DFT results

crystal; case; functional; remark; ΔE_form (ref. CH4(g) and H2(g)) [eV]
chain-C6 adsorbed on Al-terminated Al3Ti(110); chain-C6: a chain of bare carbon atoms; RPBE//rev-vdW-DF2; the same calculation in rev-vdW-DF2 missed its lab check; 12.09